With r2SCAN, we obtain for Ta₂Mn₃Ru (space group P6₃/mmc) an unscreened plasma frequency of 1.95 eV, a root-mean-square Fermi velocity of 1.70 ×10⁵ m/s, a ρλ of 23.8 ×10⁻¹⁶ Ω m², an ωp,min of 1.81 eV, a ħω_p (max) of 2.19 eV and a resistivity scaling figure of merit ρλ for the best axis of 19.2 ×10⁻¹⁶ Ω m².

With r2SCAN, we obtain for CuPd4Se8 (space group F-43m) a nearest-neighbour bond length d(Cu–Se) of 2.40 Å and a nearest-neighbour bond length d(Pd–Se) of 2.50 Å.

With r2SCAN, we obtain for YbCN₃H₃ (space group P6₃/m) an Yb 5d contribution to N(EF) in states per eV per Yb atom of 0.011, an Yb 4f contribution to N(EF) in states per eV per Yb atom of 1.73, a C 2p contribution to N(EF) in states per eV per C atom of 0.004, a N 2p contribution to N(EF) in states per eV per N atom of 0.005 and a H 1s contribution to N(EF) in states per eV per H atom of 0.001.

With HSE06, we obtain for K₂AcIO₆ (space group Fm3̄m) a calculated band-gap energy of 4.56 eV.

With r²SCAN+rVV10, we obtain for Rb3Ca2MgCl9 (space group P-3m1) a Bader volume averaged over Rb sites of 29.9 Å³, a Bader volume averaged over Ca sites of 12.4 Å³, a Bader volume averaged over Mg sites of 5.4 Å³ and a Bader volume averaged over Cl sites of 33.6 Å³.

Calculations on LaZn₉Al₂ (space group I4₁/amd) with r2SCAN yield an occupation n_5d per La atom of 3.0, a centroid of the occupied La 5d PDOS (EF = 0) of -2.66 eV, an occupation n_4f per La atom of 0.2, a centroid of the occupied La 4f PDOS (EF = 0) of -1.45 eV, an occupation n_3d per Zn atom of 10 and a centroid of the occupied Zn 3d PDOS (EF = 0) of -8.04 eV.

Calculations on BaCu₂SiSe₃S (space group P1) with r²SCAN+rVV10 yield an energy above the hull (EAH) of 51 meV/atom, an E_coh per atom of 4.24 eV atom⁻¹ and a mass density of 4.87 g cm⁻³.

Calculations on La2Ni4CuSn3 (space group P-4m2) with r2SCAN yield a La 5d contribution to N(EF) in states per eV per La atom of 0.75, a La 4f contribution to N(EF) in states per eV per La atom of 0.084, a Ni 3d contribution to N(EF) in states per eV per Ni atom of 0.68, a Cu 3d contribution to N(EF) in states per eV per Cu atom of 0.16, a Sn 5s contribution to N(EF) in states per eV per Sn atom of 0.042 and a Sn 5p contribution to N(EF) in states per eV per Sn atom of 0.51.

With r²SCAN+U, we obtain for CuPdPt₂O₆ (space group Cmmm) an E_form of -0.75 eV atom⁻¹.

With HSE06, we obtain for Sr₂SeS (space group R3̄m) a calculated band-gap energy of 3.16 eV.

Calculations on Cs₆ZnBr₈ (space group R3̄) with r²SCAN+rVV10 yield a me* (∥ ab) of 0.74 m0 and an electron effective mass along [001] of 0.58 m0.

With r²SCAN+U, we obtain for BaHoFe₂O₅ (space group Pmma) a Bader partial charge averaged over Ba sites of 1.56 e, a Bader partial charge averaged over Ho sites of 2.21 e, a Bader partial charge averaged over Fe sites of 1.58 e and a Bader partial charge averaged over O sites of -1.39 e.

Calculations on ErGa3 (space group Pm-3m) with r2SCAN yield a C_abs/V of a small sphere in water (400–700 nm) of 9.2 μm²/μm³ and a C_abs/V of a small sphere in water (700–1350 nm) of 3.7 μm²/μm³.

With r2SCAN, we obtain for CaMnCuGe2 (space group I-4m2) an EFG Vzz (Ge) of -8.17 ×10²¹ V/m², a Ge-site field-gradient asymmetry parameter of 0.83, a magnitude of e²qQ/h at the Ge site of 38.7 MHz and a highest NQR transition frequency for Ge of 6.07 MHz.

Calculations on YV₆Ge₆ (space group P6/mmm) with r2SCAN yield an imaginary part of the dielectric constant due to interband transitions at 0.5 eV of 62, an imaginary part of the dielectric constant due to interband transitions at 0.75 eV of 59, an imaginary part of the dielectric constant due to interband transitions at 1 eV of 42, an imaginary part of the dielectric constant due to interband transitions at 1.25 eV of 32, an imaginary part of the dielectric constant due to interband transitions at 1.5 eV of 23 and an imaginary part of the dielectric constant due to interband transitions at 2 eV of 17.

With r2SCAN, we obtain for Zn (zinc) (space group C2/m) an imaginary part of the dielectric constant due to interband transitions at 0.5 eV of 28, an imaginary part of the dielectric constant due to interband transitions at 0.75 eV of 10, an imaginary part of the dielectric constant due to interband transitions at 1 eV of 18, an imaginary part of the dielectric constant due to interband transitions at 1.25 eV of 26, an imaginary part of the dielectric constant due to interband transitions at 1.5 eV of 36 and an imaginary part of the dielectric constant due to interband transitions at 2 eV of 55.

Calculations on Ca₅LaAg₆ (space group Cmmm) with r2SCAN yield a C44 of 20.2 GPa, a C55 of 19.3 GPa and a C66 of 15.3 GPa.

Calculations on V₂RuIr₅ (space group Amm2) with r2SCAN yield a N(EF) with SOC of 0.49 per eV per atom and an E_coh with spin-orbit coupling of 6.42 eV atom⁻¹.

With r2SCAN, we obtain for Cr₂Co₃Ir₃ (space group P6̄m2) a m(Co) of 1.92 Bohr magnetons and a m(Ir) of 0.51 Bohr magnetons.

Calculations on La2Pd5Cu2Ag (space group P4/mbm) with r2SCAN yield a DOS at the Fermi level of 0.31 per eV per atom.

With r2SCAN, we obtain for BaAl(BO₃)F₂ (BABF) (space group P6₃/m) a Bader partial charge averaged over Ba sites of 1.72 e, a Bader partial charge averaged over Al sites of 2.59 e, a Bader partial charge averaged over B sites of 2.42 e, a Bader partial charge averaged over O sites of -1.65 e and a Bader partial charge averaged over F sites of -0.89 e.

Calculations on SrAgAu₂Al₂ (space group P3̄m1) with r2SCAN yield a wavelength of the reflectance dip of 410 nm and a R at the reflectance dip of 48 %.

Calculations on MnHfCl₆ (space group R3̄) with HSE06 yield a calculated band-gap energy of 4.51 eV.

Calculations on Sr₂PtZn (space group P2₁/m) with r2SCAN yield an unscreened plasma frequency of 3.76 eV, a root-mean-square Fermi velocity of 5.22 ×10⁵ m/s, a ρλ of 19.7 ×10⁻¹⁶ Ω m², an ωp,min of 2.79 eV, a ħω_p (max) of 4.60 eV and a resistivity scaling figure of merit ρλ for the best axis of 13.9 ×10⁻¹⁶ Ω m².